Simulation summary

La₂TeSeH₂ in P6̄m2 | TASK | CBM effective mass: 0.38 m0
RbKO in R3̄m | PBEsol | CBM effective mass: 0.36 m0
ordered Ba₀.₅Ca₀.₅AgTeF in P4mm | AM05 | CBM effective mass: 0.22 m0
magnesium metagermanate in P2₁/m | LDA | CBM effective mass: 0.38 m0
LaSbO3 in R3m | r2SCAN | CBM effective mass: 0.77 m0
K₂H₂Te in C2/c | r2SCAN+SOC (remark: doubtful) | CBM effective mass: 0.50 m0
Ti2Rh2BiAs in P-4m2 | PBEsol (remark: doubtful) | CBM effective mass: 0.67 m0
Rb3Cd2Cl7 in I4/mmm | r2SCAN | CBM effective mass: 0.45 m0